DFT results

## bare C54-TiSi2(001), Cl atom (bonded to W) of intact adsorbed WCl5, coverage 0.64 per nm²
RPBE ΔSCF on r2SCAN+rVV10 geometries results
remark: its lab check passed, but had no case like this; the thin slab distorts; the surface is metastable, as it has a lower form; at best metastable, as a reacted form is lower; a charge-transfer final state, so the main line may lie higher
Cl 2p3/2 BE (vs. E_F, one-point calibration to experiment): 197.48 eV

## SiH/Rh(100), surface cell area 1.16 nm²
r2SCAN+rVV10//rev-vdW-DF2 results
integral formation energy per adsorbate at 0.9 nm⁻², SiH4(g)/H2(g) references: -2.79 eV
integral formation energy per adsorbate at 5.2 nm⁻², SiH4(g)/H2(g) references: -2.89 eV
integral formation energy per adsorbate at 7.7 nm⁻², SiH4(g)/H2(g) references: -2.86 eV
integral formation energy per adsorbate at 10.3 nm⁻², SiH4(g)/H2(g) references: -2.68 eV
integral formation energy per adsorbate at 12.0 nm⁻², SiH4(g)/H2(g) references: -2.48 eV
integral formation energy per adsorbate at 13.8 nm⁻², SiH4(g)/H2(g) references: -2.25 eV

## Ni(CH2CHCH2)2(ads) on (Ni,Si)-terminated NiSi(111) with I preadsorbed at 5.2 nm⁻², surface cell area 1.16 nm²
rev-vdW-DF2 results
remark: this method missed its lab check on clean surfaces; the layer rearranges into a higher form than its reference, and a lower one may exist
adsorption energy ΔE_ads (exothermic negative): -0.99 eV
weakening of adsorption relative to the clean surface (positive if weaker): 2.21 eV

## α-quartz GeO2 (space group P3121), Ag on Ge's site, in the growth that favours it most, with chemical potentials relative to the elements of 0 eV for Ag and -3.08 eV for Ge
r2SCAN with HSE06 band edges results
remark: not converged with the cell's size; not checked against measurements
E_f(q = +3, E_F = E_VBM): 0.18 eV
E_f(q = +2, E_F = E_VBM): 1.84 eV